## Bi$_2$Mg$_4$O$_9$ in P$\bar{3}$c1, no. 165, neutral O vacancy, Wyckoff position 12g (0.03, 0.37, 0.92), O-rich limit
r2SCAN results
defect formation energy without geometry optimisation: 3.30 eV
variation of the total magnetic moment: 0.0 μ_B

## wurtzite BeTe in P63mc, Mg on Be's site
r²SCAN with HSE06 band edges results
ε(0/2-) − E$_v$: 2.79 eV
E$_c$ − ε(0/2-): 0.13 eV

## zircon-type HfSiO$_4$, F interstitial defect
DD-RSH-CAM results
ε(3+/2+) − E$_v$: 0.42 eV
E$_c$ − ε(3+/2+): 8.50 eV
ε(2+/1+) − E$_v$: 1.86 eV
E$_c$ − ε(2+/1+): 7.06 eV
ε(1+/1-) − E$_v$: 3.43 eV
E$_c$ − ε(1+/1-): 5.48 eV

## InAl$_2$As$_3$ in Cc, no. 9, In on the Al site, 4a site (0.0, 0.25, 0.5), most favorable growth conditions for the defect
r²SCAN+rVV10 with HSE06 band edges results
formation energy (charge 0, Fermi level at VBM): 0.06 eV

## ordered Sc$_{0.125}$Al$_{0.875}$N in Cm, no. 8, Al vacancy, 2a site (0.51, 0, 0.01), most favorable growth conditions for the defect
r²SCAN with HSE06 band edges results
remark: further charges may be stable
formation energy (charge -3, Fermi level at VBM): 14.33 eV

## diamond-cubic Ge in Fd-3m, Al on Ge's site next to As on Ge's site
HSE06 results
remark: shallow levels aren't counted
charge state with the lowest formation energy at every E$_F$ in the gap: 0 e

## La$_3$Ni$_2$In$_3$ in C2/m, no. 12, (20$\bar{1}$) surface, top layer La, then In
r2SCAN results
vacuum work function: 2.57 eV

## monoclinic Ga$_2$O$_3$, O vacancy
r2SCAN results
metastable ε(2+/1+) − E$_v$: 2.27 eV
metastable ε(1+/0) − E$_v$: 1.32 eV

## NH$_4$Sn(SO$_4$)F in P2$_1$/c, no. 14, (010) surface, top layer H, then N, from the bulk band edges
HSE06 results
electron affinity: 0.78 eV

## CuGa2AsTe2 in I-4m2, As on Te's site, in the growth that favours it most
r²SCAN+rVV10 with HSE06 band edges results
midgap formation energy: 0.20 eV

## ordered Mg$_{0.25}$Zn$_{0.75}$O in Cm, no. 8, Tm incorporated on the Zn sublattice, 2a site (0.25, 0, 0.91), most favorable growth conditions for the defect
r²SCAN with HSE06 band edges results
midgap formation energy: -0.11 eV

## Y3AlO6 in Cmc21, (010) surface, ending in 2 O over O
r2SCAN results
E$_{SS}$ − E$_V$ (filled surface states): 0.93 eV
unoccupied surface-state depth (E$_c$ − E$_{ss}$): 0.65 eV
isotropic surface stress f (tensile positive): -1.5 N/m

## Ni3Rh3S8 in R-3m, dilute Mn solute
r2SCAN results
remark: it replaces Ni; with a chemical potential of -0.58 eV for the replaced atom
solution energy E$_{sol}$ (elemental solute reference): -1.81 eV

## stannite CuZn2GaSe4 in I-42m, (001) surface, ending in half a plane of Zn over 2 Se
r2SCAN results
surface energy: 0.57 J/m²

## SmPdSb in P6$_3$/mmc, no. 194, (11$\bar{2}$4) surface, top layer SmPdSb, then SmPdSb
r2SCAN results
vacuum work function: 3.65 eV

## TeO$_2$ in C2, no. 5, (100) surface, top layer O, then Te, from the bulk band edges
HSE06 results
electron affinity: 2.74 eV

## alpha-Bi$_2$Te$_3$, native Te interstitial
r²SCAN+rVV10 with HSE06 band edges results
ε(1+/0) − E$_v$: 0.23 eV
E$_c$ − ε(1+/0): 0.62 eV

## Ba$_6$In$_5$N in R$\bar{3}$c, no. 167, neutral N vacancy, N-rich conditions
r2SCAN results
defect formation energy: 1.96 eV

## Ni$_3$Pd$_2$ in R$\bar{3}$m, no. 166, (10$\bar{1}$1) surface, top layer a half layer of Ni, then Pd, Ni and Ni
r2SCAN results
surface energy: 1.78 J/m²

## CuAsBr in R$\bar{3}$m, no. 166
r²SCAN+rVV10 results
atomic volume: 22.9 Å³ per atom

## ZrMn$_6$GaSn$_5$ in P$\bar{6}$m2, no. 187, (10$\bar{1}$0) surface, top layer ZrMn$_2$Sn$_2$, then GaSn
r2SCAN results
vacuum work function: 4.24 eV

## C in Fd-3m, Mg on C's site next to Mg on C's site
HSE06 results
metastable ε(1+/0) − E$_v$: 1.25 eV
metastable E$_c$ − ε(1+/0): 4.05 eV
metastable ε(0/1-) − E$_v$: 2.17 eV
metastable E$_c$ − ε(0/1-): 3.13 eV
metastable ε(1-/2-) − E$_v$: 0.06 eV
metastable E$_c$ − ε(1-/2-): 5.25 eV

## TlNbOI4 in C2
r²SCAN+rVV10 results
atomic volume: 32.3 Å³ per atom

## BaIr$_2$In$_9$ in P6/mmm, no. 191, neutral In vacancy, In-rich growth, Wyckoff site 6m at (0.21, 0.41, 0.5)
r2SCAN results
defect formation energy without geometry optimisation: 1.59 eV
variation of the total magnetic moment: 0.0 μ_B

## Sn0.929Zr0.071O2 in P42/mnm, random alloy
r2SCAN results
formation energy from the elements: -1.99 eV per atom

## Sr$_2$Ir$_4$AlSi$_3$ in P$\bar{4}$m2, no. 115, (101) surface, top layer 2 Sr, then IrSi and, on the other side, top layer IrAl, then IrSi
r2SCAN results
average surface energy: 1.53 J/m²
mean direction-averaged surface stress (tensile positive): 2.0 N/m

## Cu$_2$HgSiSe$_3$S in Cm, no. 8, (010) surface, top layer Cu, then Se
r2SCAN results
isotropic surface stress f (tensile positive): 0.1 N/m

## Cr$_2$TeO$_6$ in P4$_2$/mnm, no. 136, (001) surface, top layer CrO$_2$, then TeO$_2$
r²SCAN+U results
outward relaxation of surface O atoms relative to the slab center: -0.02 Å
outward relaxation of surface Cr atoms relative to the slab center: -0.20 Å

## Sr2CrN3 in P-1, interstitial H
r²SCAN with HSE06 band edges results
ε(1+/1-) − E$_v$: 1.24 eV
E$_c$ − ε(1+/1-): 0.71 eV

## rocksalt LaTe in Fm$\bar{3}$m, no. 225, (111) surface, top layer a half layer of Te, then La
r²SCAN+rVV10 results
vacuum work function: 4.11 eV

## GdCuGe in P6$_3$/mmc, no. 194, (10$\bar{1}$0) surface, top layer 2 Gd, then CuGe and, on the other side, top layer CuGe, then CuGe
r2SCAN results
average surface energy: 1.87 J/m²
mean direction-averaged surface stress (tensile positive): 0.4 N/m

## 6H-Ba$_4$Ta$_2$O$_9$ in P6$_3$/m, no. 176, K incorporated on the Ba sublattice, crystallographic site 4f, x/a = 1/3, y/b = 2/3, z/c = 0.13
HSE06 results
ε(1+/1-) − E$_v$: 1.05 eV
E$_c$ − ε(1+/1-): 4.54 eV